{"formula": "GaSi6SCl", "sg": "P3m1", "case": "temperature: 300, bands: hse06, carriers: electrons, doping: 19", "xc": "AMSET (r2SCAN's bands fitted to HSE06's, with spin-orbit coupling)", "share of polar phonons in the pure crystal's scattering of electrons at 300 K [%]": 66, "rate at which polar phonons scatter electrons in the pure crystal at 300 K [per ps]": 14.3, "Seebeck coefficient with 10¹⁹ electrons per cm³ at 300 K by AMSET [μV/K]": -420}